polar orthorhombic (Pca21) ZrO2 with Ti on 12.5% of the cation sites, (001) film at 0% biaxial strain, one quasi-random Zr28Ti4O64 cell / PBEsol (remark: not checked against measurements) / average low-frequency dielectric constant at constant strain 32.3 / film k value (static, out-of-plane, fixed strain) 35.9 / ⟨ε_∞⟩ 5.77 / low-frequency dielectric constant along [100], the long axis, at constant strain 25.5 / static relative permittivity ε_r along the b axis at constant strain 35.5 / low-frequency dielectric constant along [001], the polar axis, at constant strain 35.9